Calculated properties

DFT-r2SCAN gives ZnCdSn2S2Cl4 (space group C2/m) (remark: doubtful: it includes the strain energy of another functional's geometry) a mixing energy relative to CdSnSCl2 and ZnSnSCl2 in the Cmcm structure of -2.901 meV/atom.